- Ca2Ce3PuN6 (C2/m): r²SCAN magnetic moment on the plutonium atom 4.14 μ_B
- Mg3NiAl3Ge2 (P-62m, #189): r²SCAN mean atomic volume 16.8 Å³ per atom
- FeSe3O9 (Cc): r2SCAN+U first-neighbor distance r(Se–O) 1.59 angstrom, first-neighbor distance r(Fe–O) 2.06 angstrom
- Ba2GaRuO6 (Fm-3m, #225): r²SCAN average on-site plus induced spin moment μs per Ru 2.91 μ_B
- Ca2Ag5F12 (P-1): r²SCAN saturation magnetic polarisation Js 0.043 T
- K2CeI4Cl2 (C2/m, #12): r2SCAN+rVV10 average partial charge on potassium by Bader partitioning 0.88 e, average partial charge on cerium by Bader partitioning 1.96 e, average partial charge on iodine by Bader partitioning -0.59 e, average partial charge on chlorine by Bader partitioning -0.68 e
- CaCu9In2 (R-3m): r²SCAN main component Vzz of the EFG tensor at Ca 0.94 ×10²¹ V/m², ηQ(Ca) 0.00, magnitude of the Ca quadrupole coupling constant 0.927 MHz, highest Ca NQR frequency 0.199 MHz
- LaCrTeO6 (P-31c): r2SCAN+U average partial charge on lanthanum by Bader partitioning 2.32 e, average partial charge on chromium by Bader partitioning 1.89 e, average partial charge on tellurium by Bader partitioning 3.42 e, average partial charge on oxygen by Bader partitioning -1.27 e
- RbCuThSe3 (Cmcm, #63): r2SCAN+rVV10 effective mass of holes in the a direction 0.51 mₑ, effective mass of holes in the c direction 2.2 mₑ, mh* (∥ b) 20 mₑ
- Cu2MnTe2 (F-43m): r²SCAN E_above_hull 39 meV/atom, atomization energy per atom 3.36 eV atom⁻¹, mass per unit volume 6.66 g/cm³, spin-orbit-corrected formation energy per atom -0.239 eV atom⁻¹
- TiRhAuZn (P4mm, #99): r²SCAN 450 nm reflectance 49 %, 550 nm reflectance 50 %, 633 nm reflectance 56 %, 650 nm reflectance 57 %
- ScPd6In8 (R-3, #148): r²SCAN magnitude of the Pd quadrupole coupling constant 59.6 MHz, highest Pd NQR frequency 17.3 MHz